compound	symmetry	method	result	expt.
Mn$_{2}$InGa	P4/mmm, No. 123	DFT (r2SCAN)	density ρ 7.458 g cm⁻³; mean nearest-neighbour (NN) spacing 2.760 Å; lattice constant a 2.908 Å; c lattice constant 7.749 Å; mean bond length between the Mn site and its 12 nearest neighbours 2.855 Å	-
Mg2TiGeO6	R3	DFT (r2SCAN)	density ρ 4.418 g cm⁻³; mean nearest-neighbour (NN) spacing 1.903 Å; lattice constant a 5.009 Å; c lattice constant 13.75 Å; average bond length from Ti to its 6 closest atoms 1.978 Å; average bond length from Ge to its 6 closest atoms 1.917 Å	-
Mg$_{2}$ZnSn$_{3}$O$_{6}$	Fmm2, No. 42	DFT (r2SCAN)	density ρ 4.739 g cm⁻³; mean nearest-neighbour (NN) spacing 2.053 Å; lattice constant a 5.379 Å; cell parameter along the b axis 16.14 Å; c lattice constant 9.142 Å; average bond length from Mg to its 4 closest atoms 2.015 Å	-
Ba$_{6}$SnS$_{8}$	Fm$\bar{3}$m, No. 225	DFT (r2SCAN)	density ρ 3.950 g cm⁻³; mean nearest-neighbour (NN) spacing 2.921 Å; lattice constant a 12.63 Å; mean bond length between the Ba site and its 6 nearest neighbours 3.186 Å	-
Cs3Rb5S4	Pm	hybrid DFT (HSE06)	density ρ 3.442 g cm⁻³; mean nearest-neighbour (NN) spacing 3.348 Å; lattice constant a 8.503 Å; cell parameter along the b axis 5.254 Å; c lattice constant 10.31 Å; β (conventional cell) 90.17 degrees	-
Cs$_{4}$STe	R$\bar{3}$m, No. 166	DFT (r2SCAN)	density ρ 3.644 g cm⁻³; mean nearest-neighbour (NN) spacing 3.605 Å; lattice constant a 6.050 Å; c lattice constant 29.81 Å; mean bond length between the Cs site and its 10 nearest neighbours 4.062 Å	-
Ge3Sb4	Fd-3m	DFT (r2SCAN)	density ρ 5.864 g cm⁻³; mean nearest-neighbour (NN) spacing 2.718 Å; lattice constant a 11.69 Å; mean bond length between the Sb site and its 4 nearest neighbours 2.801 Å	-
Cu$_{2}$HgTiSSe$_{3}$	Cm, No. 8	DFT (r2SCAN)	density ρ 5.938 g cm⁻³; mean nearest-neighbour (NN) spacing 2.369 Å; lattice constant a 8.048 Å; cell parameter along the b axis 8.048 Å; c lattice constant 6.840 Å; β (conventional cell) 125.5 degrees	-
PdTe	R-3m	r²SCAN+rVV10	density ρ 8.588 g cm⁻³; mean nearest-neighbour (NN) spacing 2.612 Å; lattice constant a 4.003 Å; c lattice constant 19.57 Å; mean bond length between the Pd site and its 6 nearest neighbours 2.653 Å	PdTe (kotulskite, nickeline type, P63/mmc): density 9.18 g/cm³
Sr$_{4}$PbS$_{5}$	I4/mmm, No. 139	DFT (r2SCAN)	density ρ 4.349 g cm⁻³; mean nearest-neighbour (NN) spacing 3.006 Å; lattice constant a 4.263 Å; c lattice constant 30.17 Å; mean bond length between the Pb site and its 6 nearest neighbours 3.015 Å	-
Ge$_{3}$Si$_{11}$	I$\bar{4}$m2, No. 119	DFT (r2SCAN)	density ρ 3.027 g cm⁻³; mean nearest-neighbour (NN) spacing 2.368 Å; lattice constant a 3.880 Å; c lattice constant 38.39 Å; mean bond length between the Ge site and its 4 nearest neighbours 2.393 Å	-
lithium tetrachloroaluminate	I$\bar{4}$, No. 82	hybrid DFT (HSE06)	density ρ 1.658 g cm⁻³; mean nearest-neighbour (NN) spacing 2.188 Å; lattice constant a 5.954 Å; c lattice constant 9.929 Å; mean bond length between the Li site and its 4 nearest neighbours 2.392 Å	-
InGa$_{5}$TlSb$_{7}$	R3m, No. 160	DFT (r2SCAN)	density ρ 5.830 g cm⁻³; mean nearest-neighbour (NN) spacing 2.693 Å; lattice constant a 4.436 Å; c lattice constant 76.22 Å; mean bond length between the Tl site and its 4 nearest neighbours 2.828 Å	-
LiAgAl$_{2}$Te$_{4}$	I$\bar{4}$2m, No. 121	hybrid DFT (HSE06)	density ρ 4.680 g cm⁻³; mean nearest-neighbour (NN) spacing 2.671 Å; lattice constant a 6.050 Å; c lattice constant 13.17 Å; average bond length from Te to its 4 closest atoms 2.700 Å	-
TaRhFe	P6$_{3}$/mmc, No. 194	DFT (r2SCAN)	density ρ 13.73 g cm⁻³; mean nearest-neighbour (NN) spacing 2.511 Å; lattice constant a 4.245 Å; c lattice constant 5.264 Å; mean bond length between the Fe site and its 11 nearest neighbours 2.664 Å	-
HfNb2C2	R-3m	DFT (r2SCAN)	density ρ 9.587 g cm⁻³; mean nearest-neighbour (NN) spacing 2.213 Å; lattice constant a 3.192 Å; c lattice constant 22.87 Å; mean bond length between the Nb site and its 3 nearest neighbours 2.188 Å	-
Zn$_{2}$LaCu	F$\bar{4}$3m, No. 216	DFT (r2SCAN)	density ρ 7.172 g cm⁻³; mean nearest-neighbour (NN) spacing 2.926 Å; lattice constant a 6.758 Å; mean bond length between the Zn site and its 8 nearest neighbours 2.926 Å	-
Ta$_{3}$MoSiP$_{3}$	Amm2, No. 38	DFT (r2SCAN)	density ρ 10.08 g cm⁻³; mean nearest-neighbour (NN) spacing 2.509 Å; lattice constant a 3.320 Å; cell parameter along the b axis 6.593 Å; c lattice constant 11.43 Å; mean bond length between the Si site and its 6 nearest neighbours 2.547 Å	-
Ba$_{2}$SrNa	P4mm, No. 99	DFT (r2SCAN)	density ρ 2.762 g cm⁻³; mean nearest-neighbour (NN) spacing 4.079 Å; lattice constant a 4.612 Å; c lattice constant 10.89 Å; mean bond length between the Na site and its 14 nearest neighbours 4.375 Å	-
trigonal F6KLiPt	P312	DFT (r2SCAN)	density ρ 4.271 g cm⁻³; mean nearest-neighbour (NN) spacing 2.033 Å; lattice constant a 5.227 Å; c lattice constant 5.834 Å; mean bond length between the K site and its 6 nearest neighbours 2.630 Å	-
In$_{4}$P$_{3}$Sb	R3m, No. 160	DFT (r2SCAN)	density ρ 5.003 g cm⁻³; mean nearest-neighbour (NN) spacing 2.587 Å; lattice constant a 4.286 Å; c lattice constant 42.19 Å; mean bond length between the Sb site and its 4 nearest neighbours 2.756 Å	-
Cu$_{2}$Al	C2/m, No. 12	DFT (r2SCAN)	density ρ 6.840 g cm⁻³; mean nearest-neighbour (NN) spacing 2.518 Å; lattice constant a 9.244 Å; cell parameter along the b axis 2.847 Å; c lattice constant 5.999 Å; β (conventional cell) 108.6 degrees	-
Cs2AgI	R3m	hybrid DFT (HSE06)	density ρ 3.464 g cm⁻³; mean nearest-neighbour (NN) spacing 3.905 Å; lattice constant a 5.397 Å; c lattice constant 28.53 Å; mean bond length between the I site and its 6 nearest neighbours 3.893 Å	-
rhombohedral LaP2Ti	R-3m	DFT (r2SCAN)	density ρ 4.993 g cm⁻³; mean nearest-neighbour (NN) spacing 2.669 Å; lattice constant a 3.855 Å; c lattice constant 19.28 Å; mean bond length between the Ti site and its 6 nearest neighbours 2.582 Å	-